According to DFT-PBEsol, LuScMn2Ru2Si4 [C222] has an energy of mixing from ScMnRuSi2 and LuMnRuSi2 in the I-4m2 structure of 1.098 meV/atom, a Poisson's ratio (Hill average) of 0.298, a longitudinal speed of sound in a polycrystal of 6.103 km/s, a transverse speed of sound in a polycrystal of 3.275 km/s and an elastic Debye temperature of 439.9 K.